Computed values

| Formula | System | Theory | Remark | Solution energy (taking up hexagonal La2O3 and H2O and giving off monoclinic ZrO2) [eV per La] |
|---|---|---|---|---|
| a free-standing (001) film of 6 cation layers cut from antipolar orthorhombic (Pbca) ZrO2 | indexed on a 10.1 × 5.3 × 5.1 Å cell, bare, doped with 1 La for Zr and 1 interstitial H per 53 Å² cell, dopants in the second cation layer | one-shot HSE06 on r2SCAN+rVV10 orbitals and geometries | not checked against measurements | -0.820 |